Simulation summary

Calculations on Cu3Ga3SiSe8 [P-4] with r2SCAN (remark: signs depend on the cell's orientation) yield a piezoelectric stress coefficient (e14) of -0.01 C/m², a piezoelectric stress coefficient (e15) of 0.00 C/m², a piezoelectric stress coefficient (e31) of 0.02 C/m² and a piezoelectric stress coefficient (e36) of -0.04 C/m².